Calculated properties

Compound; Symmetry; Method; Hill-averaged Poisson ratio; Polycrystalline longitudinal elastic wave velocity vl [km s⁻¹]; Isotropic aggregate VS [km s⁻¹]; Elastic Debye temperature θD [K]
cubic CsHgCl3; #221; PBEsol; 0.343; 3.204; 1.566; 169.7